Computed values

formula	symmetry	case	theory	remark	result
InGa6Sb7	P1	neutral Sb interstitial, 28-atom cell	DFT (LDA)	-	calculated E_LUMO − E_HOMO 0.000 eV
ordered In₀.₅Al₀.₅Sb	P4̄m2, no. 115	(100)-oriented surface, 6.7-Å-thick slab	DFT-r2SCAN	-	γ_surf 0.6 J m⁻²
RbBS₃	P2₁/c, no. 14	Ba-for-Rb substitution (Ba_{Rb}), 1 in every 8 substituted	vdW-DF2	-	total magnetization of the cell 1.005 μB; largest single-site spin moment (m_max) 0.310 μB
Co₇RuTa₃Ti	R3m, no. 160	Fe-for-Ru substitution (Fe_{Ru}), 1 in every 4 substituted	DFT-r2SCAN	doubtful	total magnetization of the cell 42.96 μB
Pb₂SrTe₂Se	Immm, no. 71	-	DFT-PBEsol	-	electron effective mass 0.17 mₑ
AuMgO₂	Cmmm, no. 65	-	DFT-PBEsol	-	incompressibility 148 GPa
OsLaGe₃	I4mm, no. 107	(100)-oriented surface, 8.8-Å-thick slab	DFT-HSE06	-	work function 4.3 eV
NiMg₇O₈	P4/mmm, no. 123	In-for-Mg substitution (In_{Mg}) (site 3 of 4), 1 in every 28 substituted	DFT-r2SCAN	-	total magnetization of the cell 7 μB; largest single-site spin moment (m_max) 1.503 μB